Computed values

FSG (SiOF) with 7 at.% F (modeled as Si₃₆F₈O₆₈), reaction Si-F + H2 → Si-H + HF of one molecule with one Si-F bond, lowest found in a search over such bonds
functional: PBE0-D3(BJ) on r2SCAN+rVV10 geometries
remark: the same calculation in r2SCAN+rVV10 missed its lab check on reaction energies; the glass is a bond-switching model
final-state energy relative to the free reactant molecule and pristine glass (by-product in the gas phase, negative if exoergic): 1.18 eV

polar dissociation of an isolated C₂F₅Cl molecule to CF₃CFCl⁺ and F⁻ by electron impact, parent molecule: chloropentafluoroethane
functional: B2GP-PLYP-D3(BJ)//ωB97X-D3(BJ)
remark: not checked against measurements
thermochemical onset at 0 K: 10.45 eV

clean RuAl(110) surface, surface Ru atom (bonded to H, 6 Al and 4 Ru, and to C and Ga of the adsorbate; 0.2 Å above the adsorbate-free surface's top heavy atom) beside intact adsorbed GaEt3, coverage 1.00 per nm²
functional: PBEsol ΔSCF on r2SCAN+rVV10 geometries
remark: its lab check passed, but had no case like this; partly dissociated, with a bond stretched by over 18%; at best metastable, as a reacted form is lower
XPS chemical shift of Ru 3d5/2 from the substrate component: 0.13 eV

tetragonal P42/nmc Hf₀.₅Zr₀.₅O₂, clamped to the polar phase's (111) plane at -3% biaxial strain, in its own lowest orientation, one quasi-random Hf16Zr16O64 cell
functional: DFT-LDA
remark: the same calculation in r2SCAN+rVV10 missed its lab check; the tetragonal cell is distorted, and is tetragonal only on average
one third of the trace of the static dielectric tensor at fixed strain: 21.8
clamped static out-of-plane κ for a fourfold axis about 55° to the film normal: 15.2
lowest principal static dielectric constant at constant strain: 14.5
intermediate principal value of the clamped static dielectric tensor: 17.9
highest principal component of the static clamped-strain permittivity: 33.0

dried non-crystalline SiO₂ with strained, surface-exposed Si and free OH at an areal density of 1.4 nm⁻², O atom (in C3H5O2; bonded to C) of reacted EtCOOH (split into C3H5O2 (on Si) and H (on O)), coverage 0.69 per nm²
functional: r2SCAN ΔSCF on r2SCAN+rVV10 geometries
remark: not checked against measurements; one small patch, and a learned potential made the glass; the surface is metastable, as it has a lower form; other products may be lower
core-level O 1s binding-energy shift (relative to O bonded to C in gaseous EtCOOH): -0.03 eV
initial-state part of the O 1s shift (relative to O bonded to C in gaseous EtCOOH): 0.92 eV
final-state (screening) part of the O 1s shift (relative to O bonded to C in gaseous EtCOOH): -0.95 eV

the reaction cyclo[C(C(C)(CH3))CHCHC(CH2)CHCH]* → cyclo[C(C(C)(CH3))CHCC(CH2)CHCH]* + H* on Ru(0001)
functional: r2SCAN+rVV10//rev-vdW-DF2
remark: not checked against measurements
reaction energy for separately adsorbed reactants and products: 0.27 eV

TiSi₂ (Fddd), C54 structure, axes b < a < c, in tension along [101], other stresses relaxed
functional: r2SCAN meta-GGA
energy relative to the unstrained structure at 15% tensile strain: 175.4 meV per atom
energy relative to the unstrained structure at 15.7% tensile strain: 187.9 meV per atom
energy relative to the unstrained structure at 16.2% tensile strain: 198.9 meV per atom
energy relative to the unstrained structure at 16.9% tensile strain: 210.6 meV per atom
energy relative to the unstrained structure at 17.5% tensile strain: 221.8 meV per atom

a-SiN:H with 20 at.% H (Si₄₄N₆₂H₂₆ model), reaction Si-H + CH3OH → Si-OCH3 + H2 of one molecule with one Si-H bond, lowest found in a search over such bonds
functional: r2SCAN on r2SCAN+rVV10 geometries
remark: barely checked against measurements; the glass is a bond-switching model; probably about 0.2 eV too low, to judge by coupled cluster on molecules
ETS (vs. free gas + empty glass): 1.06 eV

trigonal Te, Mg interstitial, with the pure elements as reservoirs
functional: r2SCAN+rVV10 with HSE06 band edges
remark: an unsure finite-size correction; a lower state may be missing; not checked against measurements
defect formation energy with EF halfway between the VBM and CBM: -0.44 eV
stable charge state q at midgap EF: 2 e

second transition state in the aqueous cleavage of the Si-Sb bond of SiH2(OH)-SbH2 (a cluster model of antimony-doped silicon) by OH⁻, 3 further explicit waters, etchant at 1 mol/L, associative path; at this point: Si-Sb breaks
functional: B3LYP-D4/C-PCM
Si–Sb distance to the leaving group: 3.159 Å
imaginary frequency (absolute value): 42 cm⁻¹

free-standing (112) slab of tetragonal (P42/nmc) HfO₂ with 6 cation layers, indexed on a 3.6 × 3.6 × 5.2 Å cell, bare, held to its symmetry
functional: r2SCAN+rVV10
remark: not checked against measurements; keeps its phase only while its symmetry is held
mean interplanar spacing of cation planes 1 and 2 over both film surfaces, indexed from each surface inwards: 1.360 Å
mean interplanar spacing of cation planes 2 and 3 over both film surfaces, indexed from each surface inwards: 2.093 Å
mean interplanar spacing of cation planes 3 and 4 over both film surfaces, indexed from each surface inwards: 1.579 Å

gaseous WO2
functional: ωB97M-V//PBE0-D3(BJ)
remark: spin-contaminated
energy of the triplet relative to the broken-symmetry singlet: 20.7 kJ/mol

amorphous mixed oxide of indium, gallium and zinc in the atomic proportions 4:2:3, O atom (bonded to 2 In and 1 Ga at 1.87 to 2.14 Å), defect-free, quenched sample 2
functional: HSE06 on r2SCAN geometries
remark: such values missed their lab check; a learned potential made the glass; the sign means little, as η is near 1
C_Q (e²qQ/h) of ¹⁷O: 4.61 MHz

bare Mo(110), reaction [S]* + MoO2Cl2 → Cl* + [S]MoO2Cl* at a full inhibitor layer of hexanethiol (bound by HexSH → C6H13* + S* + ½ H2; 2.6 per nm²), 1.54 nm² cell, gas at 10 Pa
functional: transition-state theory on r2SCAN+rVV10
remark: not checked against measurements; from a constrained structure, not a true saddle; the product can fall back, so it assumes a further step that takes 1 s; with estimated vibrations
log10 of the net rate per site in s⁻¹ at 250 °C, for this reaction in the absence of competing ones: -3.0
log10 of the net rate per site in s⁻¹ at 400 °C, for this reaction in the absence of competing ones: -2.3
log10 of the net rate per site in s⁻¹ at 550 °C, for this reaction in the absence of competing ones: -2.0

NiSi₂ (Fm3̄m), Ni-site Cu
functional: r2SCAN meta-GGA
remark: the real crystal may never be dilute in its defects
point-defect relaxation volume from a 192-site supercell calculation: 5.4 Å³
minimum interatomic distance between the defect atom and Si: 2.38 Å
Q_Bader(Cu), defect atom: -0.67 e

reaction Rh(C2H4)2(acac)* → Rh(C2H4)(acac)* + C2H4* on Rh(211), acac: acetylacetonate
functional: rev-vdW-DF2
remark: this method missed its lab check; DFT didn't follow the whole path
energy barrier for the surface reaction from the adsorbed initial state: 0.34 eV
energy of the activated complex relative to the reactant in the gas phase: -2.43 eV